Compound; Symmetry; Theory; Enthalpy of formation [eV/atom]
AuRb2Cl; Cmcm, No. 63; PET-OMAD-S (machine-learned potential); -1.04